compound  case  functional  total oxygen spin population [electrons]  total silicon spin population [electrons]  total technetium spin population [electrons]
low quartz (SiO2)  Tc substitutional on Si, +2 charge state, S = 1/2, symmetry close to C2  HSE06 hybrid DFT  0.33  0.01  0.66